Simulation summary

Within r2SCAN, Y2Cu4Ga3Si (P-4m2) is found to have a reflectance (λ = 450 nm) of 49 %, a reflectance (λ = 550 nm) of 49 %, a reflectance (λ = 633 nm) of 60 % and a reflectance (λ = 650 nm) of 61 %.